FeCoNi, (010)-oriented film, thickness: approx. 9 Å, indexing: ordered cell, substitution: Ru for outermost Fe
functional: PBE
calculated band gap: 0.00 eV

tetragonal ordered Sn0.5Ge0.5 in I-4m2
functional: r2SCAN
density of states within about 0.4 eV of the Fermi level: 0.092 states/eV per atom

CoNiCu in Imm2, (010) surface, 7.2 Å film
functional: PBE
density of states within about 0.2 eV of the Fermi level: 1.239 states/eV per atom
spin polarisation near the Fermi level: -73.63 %
largest spin moment on one atom: 1.925 μB

SnGeSiN4, (100) film, about 14 Å thick (on the ordered crystal's own axes), with Pb for the outermost Sn
functional: PBEsol
density of states within about 0.2 eV of the Fermi level: 0.441 states/eV per atom

monoclinic ordered Cd0.75Hg0.25S in Cm
functional: Stillinger-Weber (force field)
volume: 24.9 Å³ per atom

trigonal BeCl2 in P-3m1, ultrathin sheet, thickness of 4 layers
functional: PBE+D3(BJ)
cleavage energy: 0.23 J/m²

rhombohedral YTiAl2O6 in R3, point defect Pb_Al (site 1 of 2), 12.5% Pb doping
functional: r2SCAN
lattice constant a: 5.229 Å
lattice constant c: 13.66 Å
mean distance from the doped site to its 6 nearest neighbours: 2.415 Å
change in volume per atom: 4.956 %

SnSiO4 in Cmmm
functional: rigid-ion Morse (force field)
volume: 10.1 Å³ per atom